unsupported (111) nanosheet comprising 5 cationic layers of orthorhombic Pbcn-ZrO$_2$, indexed in a 5.0 × 5.6 × 5.2 Å basis, double-sided HF adsorption, 1 per side per 48 Å² cell
functional: r2SCAN+rVV10
remark: not checked against measurements; the Pbcn crystal isn't quite a minimum; it may have no barrier to the lower form; only metastable
absolute in-plane polar displacement of the cations with respect to the anions at mid-film: 0.115 Å
magnitude of the out-of-plane cation–anion polar displacement at the film center: 0.003 Å

freestanding (110)-oriented tetragonal Hf$_{0.5}$Zr$_{0.5}$O$_2$ (P42/nmc) thin film with a thickness of 6 cation layers, indexed with a 3.6 × 3.6 × 5.2 Å unit cell, Hf and Zr alternating plane by plane, on every face 1 × (3 O substituted by 2 N) per 26 Å² cell
functional: r2SCAN+rVV10
remark: not checked against measurements; it may have no barrier to the lower form; only metastable
absolute in-plane polar displacement of the cations with respect to the anions at mid-film: 0.015 Å
magnitude of the out-of-plane cation–anion polar displacement at the film center: 0.013 Å